Calculated properties

Au2GaMg3Y3 (P-62m) was studied in r2SCAN meta-GGA, where its width of the hyperbolic region equals 0.00 eV and its mean imaginary part of the interband dielectric function from 800 to 2500 nm equals 34.

Within r2SCAN meta-GGA, Fe4Rh (I4/m) is found to have a width of the hyperbolic region of 0.00 eV and a mean imaginary part of the interband dielectric function from 800 to 2500 nm of 33.